First-principles data

PBEsol run on Rb2MnTe2 in Ibam, +3% shear strain between [001] and [100] finished: mean nearest-neighbor separation = 3.081 angstrom, minimum first-shell coordination distance d_min of Mn = 2.713 angstrom, maximum distance from Mn to its first-shell neighbors = 2.726 angstrom
PBE run on NiRu in P4/mmm, on the lattice of NiFe finished: mean nearest-neighbor separation = 2.510 angstrom, avg. NN distance at the Ru site (12 neighbors) = 2.518 angstrom
PBE run on SnGe2O6 in C222 (remark: doubtful) finished: mean nearest-neighbor separation = 1.773 angstrom, avg. NN distance at the Ge site (4 neighbors) = 1.751 angstrom
PBE run on Cd3S2Se in P3m1, (0001) biaxial strain, ε∥ = -3%, ε⊥ = 0 finished: mean nearest-neighbor separation = 2.538 angstrom, minimum first-shell coordination distance d_min of S = 2.518 angstrom, maximum distance from S to its first-shell neighbors = 2.533 angstrom